- Y2Si2O7 (space group Fd-3m): HSE06 crystal density 5.209 g cm⁻³, mean distance to the closest neighbouring atom 1.892 angstrom, cell length a 9.591 angstrom, ⟨dNN⟩ (Y site, 2-fold coordination) 2.077 angstrom [experimental value: Y2Si2O7 (phase not stated): density 4.06 g/cm³]
- InGaS3 (space group Cmc21), -2% uniaxial strain along [100]: r2SCAN+D3(BJ) strain energy Es 2.994 meV/atom, uniaxial stress (tension positive) -2.182 GPa
- SrCd2TeO6 (space group R-3): DD-r2SCANH calculated VBM–CBM gap 4.4 eV
- Na2TeBr4I2 (space group C2/m): PBEsol V/N 33 Å³ per atom